First-principles data

r²SCAN ΔSCF on HSE06 geometries run on HfSiO₄ film on the Si(001) substrate, Si atom (bonded to 4 O at 1.60 to 1.64 Å; 5.9 Å into the amorphous HfSiO4 from the interface) in a stack (remark: atoms' shifts narrowly missed their lab check; one small model of the interface; the frozen core made Si's shifts 12% too large in test molecules; includes this model's interface dipole) finished: E_B − ⟨E_B⟩ for Si 2p (average taken inside the Si layer) = 3.47 eV
PBEsol ΔSCF on HSE06 geometries run on SiO2 on 3C-SiC(001), Si atom (bonded to 1 H at 1.44 Å, 1 O at 1.61 Å and 2 C at 1.85 Å; 0.8 Å into the 3C-SiC from the interface) in a stack (remark: atoms' shifts narrowly missed their lab check; one small model of the interface; the frozen core made Si's shifts 12% too large in test molecules) finished: core-level Si 2p binding-energy shift (relative to the mean line inside the 3C-SiC) = -0.05 eV, initial-state part of the Si 2p shift (relative to the mean line inside the 3C-SiC) = -0.48 eV, final-state (screening) part of the Si 2p shift (relative to the mean line inside the 3C-SiC) = 0.43 eV
r²SCAN ΔSCF run on diamond cubic Si in Fd-3m, interstitial Au, charge +1, atom: Si with 4 Si at 2.32 to 2.57 Å and 1 Au at 2.45 Å, 2.4 Å from the defect (remark: such values missed their lab check; one k-point can split like atoms by about 0.3 eV; the frozen core may make Si's shifts 10 to 20% too large) finished: Si 2p core-electron binding energy shift (ΔCEBE) relative to the pristine lattice = 0.60 eV, initial-state component of the silicon 2p XPS chemical shift, referenced to the defect-free host = 0.72 eV, final-state relaxation contribution to the Si 2p BE shift from the perfect-lattice value = -0.12 eV
PBEsol ΔSCF on HSE06 geometries run on SiO₂/Si(001) stack (structure 2), Si atom (bonded to 1 H at 1.58 Å, 1 O at 1.63 Å and 2 Si at 2.34 to 2.37 Å; bonded to the added H; 2.4 Å into the Si from the interface) at interstitial H (charge +1; 1.9 Å into the Si from the interface) in a stack (remark: atoms' shifts narrowly missed their lab check; one small model of the interface; the frozen core made Si's shifts 12% too large in test molecules) finished: silicon 2p core-electron binding energy relative to its average inside the Si with the defect absent = 1.68 eV, initial-state component of the Si 2p binding-energy shift, referenced to the average peak position inside the pristine silicon = 1.49 eV, total minus initial-state Si 2p binding energy shift, both relative to the interior average of the defect-free Si = 0.19 eV
r²SCAN ΔSCF run on sinoite (Si₂N₂O), vacant O site neighboring B incorporated on the Si sublattice (VO–BSi), charge +1, atom: Si with 3 N at 1.65 Å, 2.2 Å from the defect (remark: such values missed their lab check; the frozen core may make Si's shifts 10 to 20% too large) finished: Si 2p core-electron binding energy shift (ΔCEBE) relative to the pristine lattice = 1.19 eV, initial-state component of the silicon 2p XPS chemical shift, referenced to the defect-free host = 1.41 eV, final-state relaxation contribution to the Si 2p BE shift from the perfect-lattice value = -0.22 eV
r²SCAN ΔSCF on HSE06 geometries run on amorphous SiO₂ with an amorphous HfO₂ overlayer, Si atom (bonded to 4 O at 1.59 to 1.71 Å; 2.1 Å from the defect's centre; 1.6 Å into the amorphous SiO2 from the interface) at an O vacancy (charge +2; 0.3 Å into the amorphous HfO2 from the interface) in a stack (remark: atoms' shifts narrowly missed their lab check; one small model of the interface; includes a wider rearrangement of the stack; atoms move off their sites; the frozen core made Si's shifts 12% too large in test molecules) finished: ΔBE (Si 2p, same atom, with defect minus without) = 1.84 eV
HSE06 ΔSCF on r²SCAN geometries run on β-Si₃N₄, Os incorporated on the Si sublattice (OsSi), charge 0, atom: Si with 4 N at 1.71 to 1.78 Å, 3.6 Å from the defect (remark: such values missed their lab check; the frozen core may make Si's shifts 10 to 20% too large) finished: Si 2p core-electron binding energy shift (ΔCEBE) relative to the pristine lattice = 0.23 eV
r²SCAN ΔSCF on HSE06 geometries run on Si₄O₅N₂ film on the Si(001) substrate, Si atom (bonded to 1 H at 1.57 Å and 3 Si at 2.39 to 2.44 Å; bonded to the added H; 1.5 Å into the Si from the interface) at interstitial H (charge -1; 0.7 Å into the Si from the interface) in a stack (remark: atoms' shifts narrowly missed their lab check; one small model of the interface; the frozen core made Si's shifts 12% too large in test molecules) finished: ΔBE (Si 2p, same atom, with defect minus without) = -0.46 eV